First-principles data

Crystal	System	Method	Remark	Result
Si₃Ge:Al (P-4m2, [Al] = 3.8×10²⁰ cm⁻³, 3.12% of Ge sites)	ordered alloy, periodic array of neutral dopants, at the undoped r2SCAN lattice, no spin-orbit coupling	HSE06 on r²SCAN geometries	not checked against measurements	scattering potential of the dopant for valence band holes (product of cell volume and r.m.s. matrix element, wave vector change 0.49 Å⁻¹, 0.25 eV from the band edge) 23 eV Å³
InAs (F-43m) with C on 6.25% of the As sites (1.1×10²¹ cm⁻³)	periodic array of neutral dopants, at the undoped r2SCAN+rVV10 lattice, no spin-orbit coupling	TASK on r²SCAN geometries	not checked against measurements	scattering potential of the dopant for valence band holes (product of cell volume and r.m.s. matrix element, wave vector change 0.73 Å⁻¹, 0.26 eV from the band edge) 18 eV Å³